Simulation summary

Crystal & Symmetry & Functional & ΔE$_{f}$ [eV/atom] \\
\hline
Sn$_{3}$Pt$_{2}$S$_{10}$ & P-3m1 & rev-vdW-DF2 & -0.5 \\
NaBaCdSb & P-43m & SevenNet-0 (machine-learned potential) & -0.5 \\
Mg$_{3}$Y$_{4}$Sn & R-3m & MACE-MPA-0 (machine-learned potential) & -0.3 \\
Ta3Mn7FeAl & P3m1 & r2SCAN meta-GGA & 0.0 \\